According to PET-OMat-S (machine-learned potential), SnPbSi [#8] has a formation energy of 0.25 eV per atom.
At the PBE level, MgAgZn2 [#225] shows a density of states within about 0.2 eV of the Fermi level of 0.243 states/eV per atom and a mean Fermi velocity of 12.88 10⁵ m/s.
At the PBEsol level, HfPdS4 [#10] shows a calculated smallest direct gap of 0.518 eV.
At the PBEsol level, MnFePtCo [#47] shows a density of 12.63 g/cm³, a mean distance to the nearest neighbour of 2.561 Å, a lattice constant a of 3.594 Å, a lattice constant b of 3.649 Å, a lattice constant c of 3.657 Å and a mean distance from the Co site to its 12 nearest neighbours of 2.569 Å.